Task: estimate the r2SCAN+U result for VMn2O6 (space group No. 136).
Answer: Mn c-axis RMS displacement at 298 K 0.048 Å, r.m.s. amplitude of thermal vibration of Mn transverse to the c-axis at T = 298 K 0.052 Å, V c-axis RMS displacement at 298 K 0.050 Å, r.m.s. amplitude of thermal vibration of V transverse to the c-axis at T = 298 K 0.060 Å, O c-axis RMS displacement at 298 K 0.059 Å and r.m.s. amplitude of thermal vibration of O transverse to the c-axis at T = 298 K 0.070 Å

Q: What does r2SCAN+U give for PbFeO(BO3) (space group Pnma) (at 300 K)?
A: The phonon frequency at which cumulative κ_lat reaches 50% of the total is 38 1/cm and the phonon frequency at which cumulative κ_lat reaches 90% of the total is 198 1/cm.

Task: estimate the r2SCAN + SOC result for electrons in the conduction band of Ni2WC8N8 (space group No. 140) (remark: The undoped crystal's own electrons and holes change the coefficient by 10 μV/K or more up to 10¹⁸ per cm³ at 900 K, and the second set's often at heavier doping and lower temperature too. Those values hang on the gap, and on giving electrons and holes the same relaxation time. r2SCAN usually makes a gap too narrow).
Answer: 600 K Seebeck coefficient when doped to 1e+18 carriers per cubic centimeter -688 μV/K, 600 K Seebeck coefficient when doped to 1e+19 carriers per cubic centimeter -490 μV/K, 600 K Seebeck coefficient when doped to 1e+20 carriers per cubic centimeter -293 μV/K and 600 K Seebeck coefficient when doped to 1e+21 carriers per cubic centimeter -109 μV/K

Task: estimate the r²SCAN result for Gd3TaO7 (space group C2221).
Answer: magnitude of the spin contribution to the gadolinium magnetic moment in the presence of SOC 6.82 Bohr magnetons